DFT results

Crystal	Case	Functional	Remark	Energetically favored charge state with the Fermi level at the top of the valence band of amorphous InGaZnO4 [e]	Stable charge state with the Fermi level at the conduction band minimum of a-InGaZnO4 [e]
O_i point defect near the interface of a-Al2O3 on a-InGaZnO4	depth of 0.5 Å in amorphous InGaZnO4 from interface 1, 1 O neighbor(s) in charge state +2, 2 Ga and 1 Zn neighbor(s) in charge state -2	TASK	one site in one model; shallow levels aren't counted; includes a wider rearrangement of the stack; the defect moves or rebonds away from this site	2	-2
near-interface oxygen vacancy in a-SiO2/a-InGaZnO4, structural model 2	within a-SiO2, 3.0 Å beyond interface 2, first shell of 2 Si	HISS	one site in one model; shallow levels aren't counted; a nearby site is lower; a lower state of another sort isn't counted	2	0.00